DFT results

At the RPBE ΔSCF on r²SCAN+rVV10 geometries level, a surface Ti atom (bonded to 5 N, and to O of the adsorbate; 0.1 Å below the adsorbate-free surface's top heavy atom; one of 2 alike) beside reacted hexafluoroacetylacetone (enol) (split into C5H2F5O2 (on Ti) and F (on Ti)) on bare TiN(100) (coverage 0.86 per nm²) (remark: its lab check passed, but had no case like this; other products may be lower) shows a XPS chemical shift of Ti 2p3/2 from the substrate component of 0.14 eV.

According to rev-vdW-DF2//r²SCAN+rVV10, the reaction O-Zr(C5H5)(NMe2)2* + H2O → O-Zr(C5H5)(NMe2)(OH)* + HNMe2 (co-reactant's ligand exchange; following O-H* + ZrCp(NMe2)3 → O-Zr(C5H5)(NMe2)2* + HNMe2; the grafted Zr is bonded to one O of the surface) on silanol-terminated SiO2(101) in the α-cristobalite structure, α_OH = 4.9 OH/nm² (single silanols only) (1.63 nm² simulation cell) (remark: not checked against measurements) has a binding energy before reaction (negative if bound) of -0.66 eV, a reaction energy with both reactants and products at infinite separation of -0.58 eV, an energy of the adsorbed products relative to the separated reactants, before desorption of -0.85 eV and a desorption energy of the volatile product of 0.27 eV.

According to scalar-relativistic CCSD(T), the isolated neutral I–Ta diatomic system (vs. E_cm, classical scattering on the repulsive part of V(r), lowest state found) (remark: not checked against measurements; less sure, as one determinant describes the pair poorly) has a σ_m at 100 eV of 5.87 Å², a σ_m at 300 eV of 3.74 Å² and a σ_m at 1000 eV of 2.11 Å².

At the RPBE//rev-vdW-DF2 level, breakdown of SiH3SiH2 already adsorbed on nickel (111) into SiH3* and SiH2* (remark: not checked against measurements) shows a reaction energy relative to isolated adsorbed species, without coadsorbate interactions of -0.83 eV.